Within PBEsol, hexagonal ThIrAl intermetallic (#189) is found to have a 300 K nanowire resistivity for a square cross section 8 nm on a side of 37.8 μΩ-cm.
Within PBE, SrPdN (P42/mmc) is found to have a formation energy of -0.5 eV/atom.
Within a calculation of effective masses (r²SCAN on HSE06's structure, without spin-orbit coupling), In4GeSiS4 (P21/m) is found to have a ⟨m_h*⟩ of 0.37 m0, an electron DOS mass of 0.24 m0, an electron effective mass in the lightest direction of 0.22 m0, an electron effective mass in the heaviest direction of 0.33 m0, an energy separation to the next conduction band at the CBM of 0.38 eV and a hole density-of-states effective mass of 0.71 m0.
orthorhombic potassium lanthanum titanium oxide KLaTi2O6 (#38) was studied in r2SCAN, where its magnetization M equals 0.0 μ_B/atom.